At the LDA level, URu4B (space group P6/mmm) shows a density of states within about 0.4 eV of the Fermi energy of 1.491 states/eV per atom, a degree of spin polarisation around EF of 8.71 % and a maximum site-projected spin moment of 1.140 μB. According to r²SCAN, Pd2 Si3 Ti1 Zr2 (space group No. 36) has a mean atomic volume of 16 A^3/atom. According to HSE06, Mg1 N2 V1 (space group No. 194) (remark: doubtful) has a calculated band gap of 0.4 eV. According to HSE06, Ge1 Pt2 Si1 Ta2 (space group No. 26) has a density of states within about 0.4 eV of the Fermi energy of 0.388 states/eV per atom. At the PBEsol level, Ca3 Nd1 Pd4 (space group No. 123) shows a magnetic moment per atom of 0.4 μB per atom. At the PBEsol level, In2O3 (space group Cmc21) (+3% biaxial strain in the (001) plane, other dimensions held) shows a conduction-band effective mass of 0.26 mₑ. When unstrained In2O3 (Ia-3) is measured, the electron mass is 0.3 m_e (density-of-states). According to HSE06, rhombohedral Ba2BiTaO6 (remark: doubtful) has an orientationally averaged effective hole mass (harmonic average) of 0.390 mₑ. At the BLYP+SOC level, Co1 Fe1 V2 (space group No. 123) shows a magnetic moment per atom of 0.6 μB per atom. According to HSE06, Fe17 La2 (space group No. 166) ((0001) plane strained biaxially by -1%) has a calculated band gap of 0.0 eV. At the HSE06+D3 level, C14H4Br10 (space group No. 2) (pressure: 2 GPa) shows a conduction-band effective mass of 0.62 mₑ. According to r²SCAN, Al1 Cu1 In4 O8 (space group No. 216) has a lattice parameter a of 8.885 Å, a calculated density of 6.419 g cm⁻³ and a mean nearest-neighbour distance of 2.008 Å. According to r²SCAN, Mo1 Ni5 (space group No. 189) (pressure: 15 GPa) has a mean atomic volume of 11 A^3/atom. According to r2SCAN+SOC, TaMo2B2 (space group P4/mbm) has a calculated band gap of 0.0 eV. At the r2SCAN+SOC level, Mo1 Nb1 Se6 W1 (space group No. 8) (remark: doubtful: it includes the strain energy of another functional's geometry) shows a heat of formation of -0.8 eV per atom. At the r²SCAN level, Fe1 Ir1 Mo1 Pb1 (space group No. 160) (constrained to the MoFeIrGe lattice) shows a density of states within about 0.4 eV of the Fermi energy of 0.655 states/eV per atom and a maximum site-projected spin moment of 2.836 μB. At the r2SCAN+D3(BJ) level, Sn2PSe2 (space group R-3m) (-0.8% uniaxial strain along [11-20]) shows an average transverse strain of 0.226 %. According to optPBE-vdW, CoAs2O6 (space group P-31m) has a magnetic moment per atom of 0.3 μB per atom. At the rev-vdW-DF2 level, TiRe2S4Se2 (space group P3m1) shows a heat of formation of -0.6 eV per atom. According to HSEsol, Y2Cu2S5 (space group P42/m) has a density of states within about 0.4 eV of the Fermi energy of 0.236 states/eV per atom. At the LDA level, Co6CuAg (space group Pmm2) (at 10 GPa) shows a density of states within about 0.2 eV of the Fermi energy of 1.118 states/eV per atom, a degree of spin polarisation around EF of -70.98 % and a maximum site-projected spin moment of 1.641 μB. According to PBEsol, Cl4 K2 Pb1 (space group No. 12) ((001) plane strained biaxially by +1.6%) has a mean atomic volume of 31 A^3/atom. At the MACE-MPA-0 (machine-learned potential) level, Al1 Co4 Ni3 (space group No. 123) shows an elastic stiffness constant C44 of 122.0 GPa, a VRH Poisson's ratio of 0.301, a longitudinal acoustic velocity (polycrystalline average) of 6.131 km/s, a transverse acoustic velocity vT in polycrystalline form of 3.269 km/s and a Debye temperature (elastic) of 486.1 K. According to r²SCAN, Hf1 Ni2 Ru6 Sc3 (space group No. 160) has a mean atomic volume of 16 A^3/atom. At the optPBE-vdW level, Ca3 Cu1 Rh1 (space group No. 11) ((100) plane strained biaxially by +1.6%) (remark: doubtful) shows a density of states within about 0.2 eV of the Fermi energy of 0.380 states/eV per atom.